Within r2SCAN, a neutral Pt-on-Ru antisite defect in RuRhPt6 (P4/mmm, no. 123) (32-atom supercell, referenced to the pure elements) is found to have an E_form of -0.1 eV.
Within TM, a Cl dopant on an O site in La3SnO (R-3m, no. 166) (substituted fraction x = 1/7) is found to have a mean density of states in a window of roughly ±0.4 eV centred on EF of 0.944 states/eV per atom.
Within PBEsol, the (010) surface of Pt3SSe3Te2 (Cm) (5.8 Å film) (remark: doubtful: the cell's symmetry or starting geometry may have kept it from a lower structure) is found to have a surface formation energy of 0.9 J/m².
A neutral H interstitial in MgZn2O3 (I-4m2, no. 119) (30-atom supercell, referenced to the pure elements) was studied in r²SCAN+D3(BJ) (remark: doubtful: it includes the strain energy of another functional's geometry), where its E_form equals 1.7 eV.
Within LDA, the (11-20) surface of CdHg3S2Te2 (R3m) (10.9 Å film) is found to have an ionization potential (IP) of 5.4 eV.
ordered Hf0.5Ti0.5SiO4 (Imm2, no. 44) was studied in BEEF-vdW, where its mean atomic volume equals 10 Å³/atom.
ordered Cs2Sr0.5Ca0.5MgBi2 (I-42m, no. 121) was studied in PBEsol, where its orientationally averaged effective hole mass (harmonic average) equals 0.740 m_0 and its Cs2SrMgBi2–Cs2CaMgBi2 mixing energy (P-4m2 endmembers as reference) equals 0.594 meV/atom.
The (11-20) face of NdAgSn (P63mc, no. 186) (4.7 Å slab) was studied in PET-OMat-S (machine-learned potential), where its surface formation energy equals 0.9 J/m².
V5MoMn4 (P4/mmm, no. 123) was studied in MACE-MPA-0 (machine-learned potential), where its E_f equals -0.2 eV per atom.
Within PBEsol+SOC, a thin (001)-oriented layer of MgTaGe (roughly 14 angstroms thick, using the ordered phase's crystallographic axes, outermost magnesium atoms replaced by cadmium) is found to have a WF of 4.5 eV.
ordered In0.75Ga0.25Te0.125Se0.625S0.25 (Cm, no. 8) was studied in rev-vdW-DF2, where its E_f equals -0.5 eV per atom.
The (100) surface of Ta3Mo (P4/nmm) (9.7 Å film) was studied in r2SCAN, where its avg. NN distance rNN equals 2.710 Å, its vertical distance between the film's topmost and bottommost nuclei equals 7.866 Å and its closest atom–atom distance equals 2.631 Å.
A neutral He interstitial in CaMg11Pd (P-1) (26-atom cell, from the pure elements) was studied in AM05 (remark: doubtful: it includes the strain energy of another functional's geometry), where its E_form equals 1.4 eV.
ScCuSnSe2Te (Cmcm, no. 63) was studied in r2SCAN, where its lattice parameter along the a axis equals 3.976 Å, its unit-cell parameter b equals 13.57 Å, its unit-cell parameter c equals 10.70 Å, its mass density equals 5.899 g/cm^3, its avg. NN distance rNN equals 2.614 Å and its closest atom–atom distance equals 2.425 Å.
A Hf dopant on a W site in Nb4WC2N3 (P-6m2, no. 187) (substituted fraction x = 1/4) was studied in r2SCAN (remark: doubtful), where its substitution energy equals -2.7 eV.
Within PBEsol, the (001) face of SrCaInN (Cmcm, no. 63) (7.4 Å slab) is found to have a calculated band gap of 0.0 eV.
A La dopant on a Gd site in GdP5 (P21/m, no. 11) (substituted fraction x = 1/6) was studied in HSE06, where its calculated widest gap in the density of states around EF equals 0.548 eV, its calculated occupied-unoccupied gap equals 0.548 eV, its total spin moment per cell equals 35 Bohr magnetons and its maximum local spin moment equals 7.074 Bohr magnetons.
Ti2NbMoC4 (R-3m, no. 166) was studied in LDA, where its mean density of states in a window of roughly ±0.2 eV centred on EF equals 0.389 states/eV per atom.
Within vdW-DF3-opt1, a thin (11-20)-oriented layer of SrRh2Zn (roughly 11 angstroms thick, using the ordered phase's crystallographic axes, outermost rhodium atoms replaced by iridium) is found to have a WF of 4.1 eV.
Within HSE06, Y3AgZn2 (P4/mmm, no. 123) is found to have a mean density of states in a window of roughly ±0.2 eV centred on EF of 0.638 states/eV per atom.
The (010) surface of RbNa5As2 (Immm) (13.4 Å film) was studied in PBEsol, where its ionization potential (IP) equals 2.6 eV.
Se substituting for Te (next to 2 Cd and 2 Hg) in Cd4HgS3Te2 (Cm) (1 in 6) was studied in PET-MAD-S 1.6 (machine-learned potential), where its substitution energy equals -0.3 eV.
Within PBEsol, ordered YNiAl0.5Ga1.5 (Cm, no. 8) is found to have a mean atomic volume of 17 Å³/atom.
Within mBEEF, K2PtSb2 (Cmcm, no. 63) is found to have a calculated minimum direct energy gap of 0.501 eV.